AlN, substitutional boron impurity at the aluminum site (B<sub>Al</sub>), charge 0, C3v symmetry / HSE06 at r2SCAN's lattice / mean B–N distance (defect B to 4 N neighbours) 1.672 Å
pair of neutral F and Cl atoms in vacuum, lowest electronic state found, head-on collision, by centre-of-mass energy / scalar-relativistic CCSD(T) (remark: not checked against measurements) / minimum internuclear distance at a collision energy of 1 eV 1.277 Å / minimum internuclear distance at a collision energy of 3 eV 1.219 Å / minimum internuclear distance at a collision energy of 10 eV 1.100 Å / minimum internuclear distance at a collision energy of 30 eV 0.944 Å / minimum internuclear distance at a collision energy of 100 eV 0.749 Å / minimum internuclear distance at a collision energy of 300 eV 0.563 Å
monoclinic Nb<sub>6</sub>C<sub>5</sub>, r2SCAN structure, axes c < a < b / r2SCAN+SOC + Boltzmann transport with a constant relaxation time (remark: the same calculation in r2SCAN missed its lab check on Hall coefficients for a constant mean free path) / orientation-averaged normal Hall coefficient at 295 K (low field, negative for n-type conduction) -1.74 ×10⁻¹⁰ m³/C
HfO<sub>2</sub> (Pca2<sub>1</sub>, orthorhombic), vacancy–nitrogen defect pair (Va<sub>O</sub>–N<sub>O</sub>), in its lowest form at each charge / r2SCAN meta-GGA (remark: not checked against measurements) / relaxation volume (charge state +1, electron reservoir at the VBM) 1.4 Å^3 / relaxation volume (charge state +1, electron reservoir at the CBM) 3.2 Å^3 / sensitivity of the defect formation energy to biaxial tensile strain in the (001) plane, charge state +1, electron chemical potential at the VBM 36 meV/% / strain derivative of the defect formation energy under uniaxial tension along [100], charge state +1, Fermi level at the VBM 8 meV/%
gas-phase reaction Al(CH3CH(CH3)O)(CH3)2 + Si(NH2)4 → Al(NHSi(NH2)3)(CH3)2 + CH3CH(CH3)OH, second reactant: a molecular model of an amino group; surface modeled: silicon nitride / r2SCAN-D4//ωB97X-D3(BJ) (remark: not checked against measurements; the new group bends back onto the metal, which a surface may not allow) / ΔH<sub>r</sub>(T = 298 K) -12.5 kJ/mol
pristine (0001) facet of hexagonal-phase La<sub>2</sub>O<sub>3</sub>, Hf atom (in C6H18HfN3; bonded to 3 N, and to 2 O of the surface) of the adsorbed product of the step Hf(NMe2)4 → Hf(NMe2)3* + NMe2*, coverage 0.83 per nm² / HSE06 ΔSCF on r2SCAN+rVV10 geometries (remark: not checked against measurements; the product may have lower forms; a little less sure, as it converged slowly; less sure for a transition metal in a compound) / XPS chemical shift of Hf 4f7/2 with respect to Hf bonded to 4 N in TDMAHf vapor -1.01 eV
amorphous InGaZnO4 (cooled at 270 K/ps), Zn atom (bonded to 4 O; 2.42 Å from the defect) (the lower in shift of 2 such) at an O vacancy holding two H (charge +2; as one H on metal and a hydroxyl; the missing O was bonded to 2 Ga and 1 Zn; nearest metals Ga at 1.8 Å, Zn at 1.9 Å, Ga at 2.4 Å, In at 2.8 Å and Zn at 3.6 Å) / r2SCAN meta-GGA (remark: not checked against measurements; a learned potential made the glass; includes a lasting rearrangement of the glass; without the cell's charged background, about 0.2 eV higher per unit of positive charge; with the core hole its sign may differ) / initial-state zinc 1s core-electron binding energy minus its mean value in the film without defects 0.47 eV / Zn 1s BE shift (initial state only, same atom, defective minus pristine) 0.10 eV
gaseous PhOMe, name: anisole / ωB97M-V//ωB97X-D3(BJ) / vertical ionization potential 8.32 eV / IP_ad 8.07 eV
Ru (P6<sub>3</sub>/mmc, hexagonal), free-standing 0.64 nm thick (0001) film, 3 atomic layers / r2SCAN meta-GGA / Fermi-level DOS per atom 0.922 states/(eV atom)
clean amorphous Al<sub>2</sub>O<sub>3</sub> surface, S atom (bonded to 2 H, and to Al of the surface; donating an H bond to O) of intact adsorbed H2S, coverage 0.90 per nm² / r2SCAN ΔSCF on r2SCAN+rVV10 geometries (remark: its lab check passed, but had no case like this; one small patch, and a learned potential made the glass; at best metastable, as a reacted form is lower) / E<sub>B</sub>(S 2p3/2) (adsorbate-free surface E<sub>vac</sub> = 0, calibrated to one experimental line) 170.59 eV
splitting of chemisorbed AlBrCl<sub>2</sub> into adsorbed AlBrCl and a chlorine adatom on Al-terminated Al<sub>3</sub>Ta(110) / optB88-vdW//rev-vdW-DF2 (remark: this method puts whole depositions too far uphill) / ΔE<sub>rxn</sub> (species adsorbed separately) 0.47 eV
Si(110) with an overlayer of SiO<sub>2</sub>, Si atom (bonded to 3 Si at 2.36 to 2.41 Å; 2.1 Å from the defect's centre; 3.2 Å into the Si from the interface) at a Si vacancy (charge -2; 4.8 Å into the Si from the interface) in a stack / HSE06 ΔSCF (remark: atoms' shifts narrowly missed their lab check; one small model of the interface; the frozen core made Si's shifts 12% too large in test molecules) / Si 2p core-level shift relative to the mean binding energy inside defect-free Si -1.04 eV
HCl-covered InP(110) (0.7 HCl/nm², initially bare), 1.47 nm² cell / r2SCAN+rVV10 (remark: from a provisional projection) / mean ICOHP per Cl-In bond, added Cl with 1 In neighbors -5.32 eV / ICOBI_avg (Cl–In) for added Cl with 1 Cl–In bonds 0.80
AuAl (P21/m), Au on Al's site paired with one Al vacancy, cell with β = 92° / r2SCAN meta-GGA (remark: this method missed its lab check on diffusion in compounds; a lower path may exist) / migration barrier across (100) 0.98 eV / total diffusion activation energy, E<sub>form</sub> + E<sub>mig</sub>, across (100) in the stoichiometric crystal at 300 °C 2.76 eV / migration barrier counted from the lowest metastable state on its path across (100) 0.81 eV / E<sub>m</sub> along b 0.71 eV / total diffusion barrier along the b axis including defect formation, at stoichiometry and 300 °C 2.49 eV / migration barrier along the b axis relative to the lowest metastable state on the path 0.42 eV
gaseous Mg(allyl)2, name: bis(allyl)magnesium / ωB97M-V//ωB97X-D3(BJ) / proportion of Mg 3s character in the extra electron's orbital at the rearranged anion geometry 49 % / proportion of C 2p character in the extra electron's orbital at the rearranged anion geometry 18 % / proportion of C 2s character in the extra electron's orbital at the rearranged anion geometry 4 % / contribution from outside the free atoms' occupied shells to the added electron's orbital in the rearranged anion 29 % / excess-electron orbital RMS radius, rearranged anion 2.7 Å
SiHI<sub>3</sub>* on the Ni-terminated δ-Ni<sub>2</sub>Si(100) surface (axes b < a < c) / rev-vdW-DF2 (remark: this method missed its lab check; some starts fell apart, so it may be short-lived) / chemisorption or physisorption energy (negative if bound) -2.43 eV / formation energy relative to HI(g), SiH<sub>4</sub>(g) and H<sub>2</sub>(g) -4.44 eV